Simulation summary

* NaNiIO6 (space group P312): r2SCAN meta-GGA (remark: signs depend on the cell's orientation) r22^ion 0.75 pm/V, r41^ion 0.05 pm/V
* Mg3ZnTe4 (space group P-43m, cubic): r2SCAN and r2SCAN+rVV10 (remark: signs depend on the cell's orientation) r41^ion 0.17 pm/V
* ZnBeGe2N4 (space group I-4, tetragonal): r2SCAN meta-GGA (remark: signs depend on the cell's orientation) r41^ion -0.51 pm/V, r63^ion -0.53 pm/V, r13^ion -0.05 pm/V, r51^ion -0.01 pm/V
* chalcopyrite GaAlP2: r2SCAN meta-GGA (remark: signs depend on the cell's orientation) r41^ion 0.48 pm/V, r63^ion 0.48 pm/V
* MgS (space group F-43m, cubic): r2SCAN meta-GGA (remark: signs depend on the cell's orientation) r41^ion 0.69 pm/V
* CuMg2InS4 (space group I-42m): r2SCAN meta-GGA (remark: signs depend on the cell's orientation) r63^ion -1.99 pm/V, r41^ion -0.06 pm/V
* K6InTe4Cl (space group P63mc): r2SCAN and r2SCAN+rVV10 (remark: signs depend on the cell's orientation) r33^ion -2.00 pm/V, r51^ion 0.65 pm/V, r13^ion -0.93 pm/V
* α-ZnP2 (space group P43212, tetragonal): r2SCAN meta-GGA (remark: signs depend on the cell's orientation) r41^ion 0.02 pm/V
* Cu3TaTe2S2 (space group Cmm2, orthorhombic): r2SCAN meta-GGA (remark: signs depend on the cell's orientation) r51^ion 0.08 pm/V, r33^ion -0.24 pm/V, r13^ion 0.49 pm/V, r23^ion -0.09 pm/V, r42^ion -0.20 pm/V
* MgCd3Se4 (space group P-43m): r2SCAN and r2SCAN+rVV10 (remark: signs depend on the cell's orientation) r41^ion -0.74 pm/V
* AgZnAsS3 (space group Cc): r2SCAN meta-GGA (remark: signs depend on the cell's orientation) r33^ion 4.19 pm/V, r42^ion 2.39 pm/V, r31^ion -1.80 pm/V, r11^ion -0.45 pm/V, r62^ion -0.08 pm/V, r21^ion -0.04 pm/V
* WMo3Se2S6 (space group P-6m2, hexagonal): r2SCAN and r2SCAN+rVV10 (remark: signs depend on the cell's orientation) r22^ion -0.02 pm/V
* BaAg2SiSeS3 (space group P1): r2SCAN meta-GGA (remark: signs depend on the cell's orientation) r43^ion 2.86 pm/V, r53^ion 2.86 pm/V, r11^ion -1.31 pm/V, r22^ion -1.08 pm/V, r62^ion 1.42 pm/V, r32^ion 0.83 pm/V
* Ca2MgP2 (space group Cmc21, orthorhombic): r2SCAN meta-GGA (remark: signs depend on the cell's orientation) r23^ion 0.94 pm/V, r42^ion 0.50 pm/V, r13^ion 0.68 pm/V, r33^ion -0.60 pm/V, r51^ion -0.10 pm/V
* MgCd2Se2S (space group Cmc21): r2SCAN and r2SCAN+rVV10 (remark: signs depend on the cell's orientation) r33^ion -0.67 pm/V, r42^ion 0.41 pm/V, r23^ion 0.37 pm/V, r13^ion 0.35 pm/V, r51^ion 0.25 pm/V
* Al11O15N (space group P1): r2SCAN meta-GGA (remark: signs depend on the cell's orientation) r12^ion 0.11 pm/V, r33^ion 0.04 pm/V, r61^ion 0.03 pm/V, r43^ion -0.04 pm/V, r22^ion 0.03 pm/V, r51^ion -0.02 pm/V